DFT results

Compound & Symmetry & System & Functional & Remark & Result & lab value \\
\hline
NaBa3Mg8(PO4)8 & P-1 & - & r²SCAN0 & the magnetic order is undecided & highest magnetic moment on any atom 0.22 Bohr magnetons; volume magnetization μ_0M 0.01 T & - \\
Y3ZrN4 & Cmmm & (201) face & r2SCAN & - & electron work function 1.83 eV & - \\
alpha-diplatinum silicide & - & (213) face & RPBE & - & electron work function 4.98 eV & Pt2Si (I4/mmm): work function 5.6 eV (approximate mid-value of reported values) \\
Zr3Ti2Ga3 & P6_3/mcm & (10-12) face & r²SCAN+rVV10 & - & γ_surf 2.13 J m-2 & - \\